DFT results

monoclinic ordered Sn0.75Ge0.25S2 [P2/m, No. 10] / rev-vdW-DF2 / calculated band gap: 0.83 eV